Simulation summary

Compound  System  Theory  Remark  Quadrupole coupling C_Q of ²H [MHz]  Field-gradient asymmetry η
low-density a-InGaZnO4 model with ρ = 4.75 g·cm⁻³  H atom (neighbours Zn at 1.62 Å (which has 3 O), Zn at 1.68 Å (3 O); nearest O at 2.81 and 3.01 Å) at interstitial H (charge -1; as H on metal; nearest metals Zn at 1.6 Å, Zn at 1.7 Å, Ga at 3.7 Å, In at 3.8 Å and Zn at 3.9 Å)  LAK on r2SCAN geometries  such values missed their lab check, which had only other elements; a learned potential made the glass; usually not the lowest form at this charge; includes a lasting rearrangement of the glass  0.061  0.64
amorphous In-Ga-Zn oxide (In:Ga:Zn = 1:3:2)  H atom (of a hydroxyl; nearest O at 0.966 and 2.44 Å; its O has Ga at 1.96 Å (which has 5 O), Zn at 2.21 Å (5 O)) at interstitial H (charge -1; as a hydroxyl; nearest metals Ga at 2.4 Å, Zn at 2.6 Å, In at 2.9 Å, Zn at 3.0 Å and Zn at 3.0 Å)  r²SCAN  such values missed their lab check, which had only other elements; a learned potential made the glass; metals trap two of the electrons, and in HSE06 such forms are almost never as stable as charge +1; includes a lasting rearrangement of the glass  0.299  0.08